{"compound": "monoclinic HfO₂", "system": "defect pair of N incorporated on the O sublattice and Mg incorporated on the Hf sublattice, charge 0, spin 1/2, on the O site with 3 Hf at a mean 2.08 Å, about C1 symmetry, nucleus: Hf with 6 O at 2.09 to 2.19 Å and 1 N at 2.21 Å, 2.21 Å from the atom with the most spin", "method": "PBEsol on HSE06 geometries", "remark": "the isotropic part lacks core polarization", "isotropic component of the ¹⁷⁷Hf hyperfine tensor [MHz]": -20.1, "¹⁷⁷Hf anisotropic hyperfine parameter b (A∥ = a + 2b) [MHz]": -0.65}
{"compound": "HfZrO4", "space_group": "Pc", "system": "Sr on Hf's site next to Sr on Hf's site, polar orthorhombic phase, Hf and Zr in alternate (001) planes, charge -1, spin 1/2, about C1 symmetry, nucleus: Hf with 7 O at 2.03 to 2.22 Å, 2.11 Å from the atom with the most spin", "method": "HSE06 hybrid DFT", "remark": "this charge is never the stable one; the isotropic part lacks core polarization", "isotropic component of the ¹⁷⁷Hf hyperfine tensor [MHz]": -24.6, "¹⁷⁷Hf anisotropic hyperfine parameter b (A∥ = a + 2b) [MHz]": -0.78}
{"compound": "HfSiO4", "space_group": "I41/amd", "system": "Al on Si's site next to N on O's site, charge +3, spin 1/2, about C1 symmetry, nucleus: Hf with 8 O at 2.00 to 2.41 Å, 3.29 Å from the atom with the most spin", "method": "PBEsol on HSE06 geometries", "remark": "the isotropic part lacks core polarization", "isotropic component of the ¹⁷⁷Hf hyperfine tensor [MHz]": 27.1, "¹⁷⁷Hf anisotropic hyperfine parameter b (A∥ = a + 2b) [MHz]": 3.66}